DFT results

Q: What does optB88-vdW//rev-vdW-DF2 give for the reaction MoO(acac)* → Mo(acac)* + O* on Mo(110) (acac: acetylacetonate) (remark: this method puts whole depositions too far uphill)?
A: The ΔE of reaction with adsorbates at infinite separation is 0.24 eV.

Q: What does rev-vdW-DF2 give for OC(O)C(O)CC(O)O* dissociation into CC(O)C(O)O* and CO2* on Cu(111) (remark: not checked against measurements)?
A: The ΔE of reaction with adsorbates at infinite separation is 0.20 eV.

Q: What does optB88-vdW//rev-vdW-DF2 give for the reaction SiIN(CH3)2* → SiN(CH3)2* + I* on Si-terminated TaSi2(10-12) (remark: not checked against measurements; the surface itself rearranges)?
A: The ΔE of reaction with adsorbates at infinite separation is -0.31 eV.

Q: What does ωB97M-V//r2SCAN+rVV10 give for the reaction HfCl4 → HfCl3* + Cl* on (-111) facet of monoclinic HfO2 bearing 2.3 terminal and 2.3 bridging hydroxyl (OH) groups per square nanometer (1.31 nm² of surface per supercell) (remark: not checked against measurements; other bonds change too)?
A: The energy change of reaction from isolated reactants to adsorbed products is -3.17 eV.

Task: estimate the r2SCAN+rVV10 result for the reaction Mo(PhEt)2 → Mo(PhEt)* + PhEt* (Mo(PhEt)2 = bis(ethylbenzene)molybdenum) on bare (100) face of TiN (1.16 nm² of surface per supercell) (remark: not checked against measurements; a structure isn't fully relaxed).
Answer: energy change of reaction from isolated reactants to adsorbed products -2.25 eV

Task: estimate the r2SCAN+rVV10 result for the reaction O-H* + MoO2Br2 → O-MoO2Br* + HBr on amorphous MoO3 with 4.1 OH/nm² (model of the native oxide on Mo) (1.46 nm² of surface per supercell) (remark: not checked against measurements; one patch of a glass that a learned potential made).
Answer: reaction energy from the separated reactants to the separated products 0.08 eV

Q: What does rev-vdW-DF2//r2SCAN+rVV10 give for the reaction O-H* + MoO2Br2 → O-MoOBr2(OH)* on amorphous Al2O3 with 7.2 OH per 100 Å² of surface (1.11 nm² of surface per supercell) (remark: not checked against measurements; one patch of a glass that a learned potential made; the slab has a lower form)?
A: The energy change of reaction from isolated reactants to adsorbed products is -0.75 eV.

Q: What does r2SCAN+rVV10//rev-vdW-DF2 give for the reaction CH3OH* → CH2OH* + H* on Co/Si-terminated CoSi(100) (remark: not checked against measurements; the slab's lower magnetic state isn't used)?
A: The ΔE of reaction with adsorbates at infinite separation is 0.33 eV.